Cu15Zn8InSi8Te16S16 (space group P1) by r2SCANh -> magnetization M 0.00 μB per atom
Li15Mg3N7 (space group P3m1) by r²SCAN -> heat of formation -0.54 eV/atom
HfZr2Ge (space group P42/n) by r²SCAN -> shear modulus 62 GPa, elastic modulus (E) 158 GPa
Lu3Ga2Al3O12 (space group Ia-3d) by r²SCAN -> volume 10.9 Å³ per atom
NbPt (space group Pmmn) by r²SCAN -> volume 16.2 Å³ per atom
MgCd2BeS4 (space group C2221) by HSE -> magnetization M 0.00 μB per atom
V5Ni2Ru (space group Pmm2) by r²SCAN (remark: the magnetic order is undecided) -> magnetization M 0.00 μB per atom
Cs4Cu3AuSi4S12 (space group C2) by r2SCAN+rVV10 -> K0 14 GPa
RbCa2AsBr2 (space group P-3m1) by r2SCAN+rVV10 -> K0 30 GPa
PtRuSbTe3 (space group P21) by r2SCAN+rVV10 -> mass per unit volume 9.73 g cm⁻³, ΔE vs. competing phases 86 meV atom⁻¹, E_coh 4.21 eV/atom, total DOS at the Fermi energy 0.38 per eV per atom
Li3Hf9N11 (space group P-3m1) by r²SCAN -> volume 11.5 Å³ per atom
W8ReAl2Si6 (space group I4mm) by r²SCAN -> shear modulus 165 GPa, elastic modulus (E) 404 GPa